According to DFT-HSE06, substitutional magnesium on the germanium site (Mg(Ge)) in alpha-quartz GeO2 (in its lowest form at each charge) (remark: not checked against measurements) has a change in formation energy at a hydrostatic volume change of -1.5% (charge -2, Fermi level at the valence band top) of 32 meV, a change in formation energy at a hydrostatic volume change of +1.5% (charge -2, Fermi level at the valence band top) of -39 meV, a change in formation energy at -2% biaxial strain in the (001) plane (charge -2, Fermi level at the valence band top) of 38 meV, a change in formation energy at +2% biaxial strain in the (001) plane (charge -2, Fermi level at the valence band top) of -123 meV, a change in formation energy at -1% strain under uniaxial stress along [100] in the most favourable orientation (charge -2, Fermi level at the valence band top) of 0 meV and a change in formation energy at +1% strain under uniaxial stress along [100] in the most favourable orientation (charge -2, Fermi level at the valence band top) of -33 meV.

According to DFT-HSE06, substitutional nitrogen on the oxygen site complexed with substitutional nitrogen on the oxygen site (N(O)–N(O)) in zircon-type HfSiO4 (in its lowest form at each charge) (remark: the pair may not be bound; not checked against measurements) has a change in formation energy at a hydrostatic volume change of -1.5% (charge -2, Fermi level at the valence band top) of 154 meV, a change in formation energy at a hydrostatic volume change of +1.5% (charge -2, Fermi level at the valence band top) of -160 meV, a change in formation energy at -2% biaxial strain in the (001) plane (charge -2, Fermi level at the valence band top) of 196 meV, a change in formation energy at +2% biaxial strain in the (001) plane (charge -2, Fermi level at the valence band top) of -222 meV, a change in formation energy at -1% strain under uniaxial stress along [100] in the most favourable orientation (charge -2, Fermi level at the valence band top) of 45 meV and a change in formation energy at +1% strain under uniaxial stress along [100] in the most favourable orientation (charge -2, Fermi level at the valence band top) of -52 meV.

At the DFT-HSE06 level, a substitutional aluminum impurity complexed with a substitutional aluminum impurity (Al(C)–Al(C)) in diamond (C) (in its lowest form at each charge) shows a change in formation energy at a hydrostatic volume change of -1.5% (charge 0) of 721 meV, a change in formation energy at a hydrostatic volume change of +1.5% (charge 0) of -709 meV, a change in formation energy at -2% biaxial strain in the (001) plane in the most favourable orientation (charge 0) of 1676 meV, a change in formation energy at +2% biaxial strain in the (001) plane in the most favourable orientation (charge 0) of -1681 meV, a change in formation energy at -1% strain under uniaxial stress along [110] in the most favourable orientation (charge 0) of 264 meV and a change in formation energy at +1% strain under uniaxial stress along [110] in the most favourable orientation (charge 0) of -558 meV.

According to DFT-HSE06, Ga on Mg's site next to a vacancy of O in MgO (space group Fm-3m) (in its lowest form at each charge) (remark: the supercell may bias an open shell's anisotropy; not checked against measurements) has a change in formation energy at a hydrostatic volume change of -1.5% (charge 0) of 109 meV, a change in formation energy at a hydrostatic volume change of +1.5% (charge 0) of -113 meV, a change in formation energy at -2% biaxial strain in the (001) plane in the most favourable orientation (charge 0) of 150 meV, a change in formation energy at +2% biaxial strain in the (001) plane in the most favourable orientation (charge 0) of -298 meV, a change in formation energy at -1% strain under uniaxial stress along [110] in the most favourable orientation (charge 0) of 35 meV and a change in formation energy at +1% strain under uniaxial stress along [110] in the most favourable orientation (charge 0) of -69 meV.

According to DFT-HSE06, substitutional tin on the zinc site (Sn(Zn)) in zinc-blende ZnS (space group F-43m, #216) (in its lowest form at each charge) (remark: not checked against measurements) has a change in formation energy at a hydrostatic volume change of -1.5% (charge 0) of 158 meV, a change in formation energy at a hydrostatic volume change of +1.5% (charge 0) of -154 meV, a change in formation energy at -2% biaxial strain in the (001) plane (charge 0) of 162 meV, a change in formation energy at +2% biaxial strain in the (001) plane (charge 0) of -180 meV, a change in formation energy at -1% strain under uniaxial stress along [110] (charge 0) of 32 meV and a change in formation energy at +1% strain under uniaxial stress along [110] (charge 0) of -56 meV.

According to DFT-HSE06, B on Ga's site next to Ca on Ga's site in wurtzite GaN (space group P63mc) (in its lowest form at each charge) (remark: not checked against measurements) has a change in formation energy at a hydrostatic volume change of -1.5% (charge -1, Fermi level at the valence band top) of 35 meV, a change in formation energy at a hydrostatic volume change of +1.5% (charge -1, Fermi level at the valence band top) of -48 meV, a change in formation energy at +2% biaxial strain in the (001) plane (charge -1, Fermi level at the valence band top) of -446 meV, a change in formation energy at -1% strain under uniaxial stress along [100] in the most favourable orientation (charge -1, Fermi level at the valence band top) of -99 meV and a change in formation energy at +1% strain under uniaxial stress along [100] in the most favourable orientation (charge -1, Fermi level at the valence band top) of -133 meV.

At the DFT-HSE06 level, Al on Ge's site next to N on Ge's site in diamond-cubic Ge (space group Fd-3m) (in its lowest form at each charge) shows a change in formation energy at a hydrostatic volume change of -1.5% (charge -2, Fermi level at the valence band top) of -135 meV, a change in formation energy at a hydrostatic volume change of +1.5% (charge -2, Fermi level at the valence band top) of 121 meV, a change in formation energy at +2% biaxial strain in the (001) plane in the most favourable orientation (charge -2, Fermi level at the valence band top) of -219 meV, a change in formation energy at -1% strain under uniaxial stress along [110] in the most favourable orientation (charge -2, Fermi level at the valence band top) of -264 meV and a change in formation energy at +1% strain under uniaxial stress along [110] in the most favourable orientation (charge -2, Fermi level at the valence band top) of -120 meV.

According to DFT-HSE06, a missing aluminum atom complexed with substitutional magnesium on the aluminum site (v(Al)–Mg(Al)) in corundum (Al2O3) (in its lowest form at each charge) (remark: the pair may not be bound; the supercell may bias an open shell's anisotropy; not checked against measurements) has a change in formation energy at a hydrostatic volume change of -1.5% (charge -2, Fermi level at the valence band top) of 233 meV, a change in formation energy at a hydrostatic volume change of +1.5% (charge -2, Fermi level at the valence band top) of -249 meV, a change in formation energy at -2% biaxial strain in the (001) plane (charge -2, Fermi level at the valence band top) of 142 meV, a change in formation energy at -1% strain under uniaxial stress along [100] in the most favourable orientation (charge -2, Fermi level at the valence band top) of 12 meV and a change in formation energy at +1% strain under uniaxial stress along [100] in the most favourable orientation (charge -2, Fermi level at the valence band top) of -150 meV.

At the DFT-HSE06 level, substitutional zinc on the gallium site complexed with substitutional tin on the gallium site (Zn(Ga)–Sn(Ga)) in beta-Ga2O3 (space group C2/m, #12) (in its lowest form at each charge) (remark: the supercell may bias an open shell's anisotropy; not checked against measurements) shows a change in formation energy at a hydrostatic volume change of -1.5% (charge +1, Fermi level at the valence band top) of 166 meV, a change in formation energy at a hydrostatic volume change of +1.5% (charge +1, Fermi level at the valence band top) of -165 meV, a change in formation energy at -2% biaxial strain in the (001) plane (charge +1, Fermi level at the valence band top) of 293 meV, a change in formation energy at -1% strain under uniaxial stress along [100] (charge +1, Fermi level at the valence band top) of 18 meV and a change in formation energy at +1% strain under uniaxial stress along [100] (charge +1, Fermi level at the valence band top) of -16 meV.

At the DFT-HSE06 level, La on Hf's site next to Nb on Hf's site in monoclinic HfO2 (space group P21/c) (in its lowest form at each charge) (remark: not checked against measurements) shows a change in formation energy at a hydrostatic volume change of -1.5% (charge 0) of 190 meV, a change in formation energy at a hydrostatic volume change of +1.5% (charge 0) of -214 meV, a change in formation energy at -2% biaxial strain in the (001) plane (charge 0) of 297 meV, a change in formation energy at +2% biaxial strain in the (001) plane (charge 0) of -358 meV, a change in formation energy at -1% strain under uniaxial stress along [100] (charge 0) of 55 meV and a change in formation energy at +1% strain under uniaxial stress along [100] (charge 0) of -64 meV.

At the DFT-HSE06 level, substitutional zirconium on the indium site complexed with substitutional zinc on the indium site (Zr(In)–Zn(In)) in bixbyite In2O3 (space group Ia-3, #206) (in its lowest form at each charge) (remark: the pair may not be bound; the supercell may bias an open shell's anisotropy; not checked against measurements) shows a change in formation energy at a hydrostatic volume change of -1.5% (charge +2, Fermi level at the valence band top) of -22 meV, a change in formation energy at a hydrostatic volume change of +1.5% (charge +2, Fermi level at the valence band top) of 15 meV, a change in formation energy at -2% biaxial strain in the (001) plane in the most favourable orientation (charge +2, Fermi level at the valence band top) of -183 meV, a change in formation energy at +2% biaxial strain in the (001) plane in the most favourable orientation (charge +2, Fermi level at the valence band top) of -11 meV, a change in formation energy at -1% strain under uniaxial stress along [110] in the most favourable orientation (charge +2, Fermi level at the valence band top) of -33 meV and a change in formation energy at +1% strain under uniaxial stress along [110] in the most favourable orientation (charge +2, Fermi level at the valence band top) of -3 meV.

At the DFT-HSE06 level, a substitutional zinc impurity complexed with a substitutional sulfur impurity (Zn(Si)–S(Si)) in Si (in its lowest form at each charge) shows a change in formation energy at a hydrostatic volume change of -1.5% (charge 0) of 7 meV, a change in formation energy at a hydrostatic volume change of +1.5% (charge 0) of -13 meV, a change in formation energy at -2% biaxial strain in the (001) plane in the most favourable orientation (charge 0) of -8 meV, a change in formation energy at +2% biaxial strain in the (001) plane in the most favourable orientation (charge 0) of -40 meV, a change in formation energy at -1% strain under uniaxial stress along [110] in the most favourable orientation (charge 0) of 0 meV and a change in formation energy at +1% strain under uniaxial stress along [110] in the most favourable orientation (charge 0) of -6 meV.

At the DFT-HSE06 level, Cl on C's site next to a vacancy of Si in 4H-SiC (space group P63mc) (in its lowest form at each charge) (remark: not checked against measurements) shows a change in formation energy at a hydrostatic volume change of -1.5% (charge -1, Fermi level at the valence band top) of 163 meV, a change in formation energy at a hydrostatic volume change of +1.5% (charge -1, Fermi level at the valence band top) of -176 meV, a change in formation energy at -2% biaxial strain in the (001) plane (charge -1, Fermi level at the valence band top) of 216 meV, a change in formation energy at +2% biaxial strain in the (001) plane (charge -1, Fermi level at the valence band top) of -534 meV, a change in formation energy at -1% strain under uniaxial stress along [100] in the most favourable orientation (charge -1, Fermi level at the valence band top) of -27 meV and a change in formation energy at +1% strain under uniaxial stress along [100] in the most favourable orientation (charge -1, Fermi level at the valence band top) of -167 meV.

According to DFT-HSE06, substitutional zirconium on the aluminum site complexed with substitutional sulfur on the nitrogen site (Zr(Al)–S(N)) in AlN (in its lowest form at each charge) (remark: not checked against measurements) has a change in formation energy at a hydrostatic volume change of -1.5% (charge 0) of 443 meV, a change in formation energy at a hydrostatic volume change of +1.5% (charge 0) of -430 meV, a change in formation energy at -2% biaxial strain in the (001) plane (charge 0) of 934 meV, a change in formation energy at +2% biaxial strain in the (001) plane (charge 0) of -909 meV, a change in formation energy at -1% strain under uniaxial stress along [100] in the most favourable orientation (charge 0) of 161 meV and a change in formation energy at +1% strain under uniaxial stress along [100] in the most favourable orientation (charge 0) of -167 meV.

At the DFT-HSE06 level, S on O's site next to Sn on Si's site in α-quartz SiO2 (space group P3221) (in its lowest form at each charge) (remark: the supercell may bias an open shell's anisotropy; not checked against measurements) shows a change in formation energy at a hydrostatic volume change of -1.5% (charge +1, Fermi level at the valence band top) of 71 meV, a change in formation energy at a hydrostatic volume change of +1.5% (charge +1, Fermi level at the valence band top) of -62 meV, a change in formation energy at -2% biaxial strain in the (001) plane (charge +1, Fermi level at the valence band top) of 182 meV, a change in formation energy at +2% biaxial strain in the (001) plane (charge +1, Fermi level at the valence band top) of -138 meV, a change in formation energy at -1% strain under uniaxial stress along [100] in the most favourable orientation (charge +1, Fermi level at the valence band top) of -9 meV and a change in formation energy at +1% strain under uniaxial stress along [100] in the most favourable orientation (charge +1, Fermi level at the valence band top) of -68 meV.

At the DFT-HSE06 level, In on Sn's site next to In on Sn's site in rutile SnO2 (space group P42/mnm) (in its lowest form at each charge) (remark: the pair may not be bound; not checked against measurements) shows a change in formation energy at a hydrostatic volume change of -1.5% (charge -2, Fermi level at the valence band top) of 202 meV, a change in formation energy at a hydrostatic volume change of +1.5% (charge -2, Fermi level at the valence band top) of -199 meV, a change in formation energy at -2% biaxial strain in the (001) plane (charge -2, Fermi level at the valence band top) of 323 meV, a change in formation energy at +2% biaxial strain in the (001) plane (charge -2, Fermi level at the valence band top) of -288 meV, a change in formation energy at -1% strain under uniaxial stress along [100] in the most favourable orientation (charge -2, Fermi level at the valence band top) of 36 meV and a change in formation energy at +1% strain under uniaxial stress along [100] in the most favourable orientation (charge -2, Fermi level at the valence band top) of -30 meV.